According to r2SCAN, Ta<sub>6</sub>Cu<sub>4</sub>Ga<sub>3</sub> [#19] has a net spin moment of 0.0 μB/atom.